GaN(0001) with an Cl to top-Ga ratio of 3:4, one impact of a neutral 15 eV Ar atom, incident normal to the surface, aimed at a point 0.1 Å from the highest Ga atom, on a line 1.78 Å from Cl 1.8 Å above the top and 1.85 Å from Cl 1.8 Å above the top, slab at 0 K, at the time of maximum force acting on the projectile; r²SCAN molecular dynamics (remark: one trajectory, not a mean); force on the projectile: 10.9 eV/Å; distance from the projectile to the nearest Cl atom: 2.15 Å; depth of the projectile (below the host's highest atom, negative above it): -2.72 Å; kinetic energy of the projectile: 8.18 eV
reconstructed bare β-Si$_3$N$_4$(0001), one impact of a neutral 35 eV Ar atom, at normal incidence, lateral offsets 1.78 Å from N (0.8 Å down from the top) and 0.46 Å from Si (1.9 Å down from the top), surface at 0 K, at F$_{max}$ on the projectile; r²SCAN molecular dynamics (remark: one trajectory, not a mean); force on the projectile: 50.8 eV/Å; distance from the projectile to the nearest Si atom: 1.49 Å; depth of the projectile (below the host's highest atom, negative above it): 0.69 Å; kinetic energy of the projectile: 9.05 eV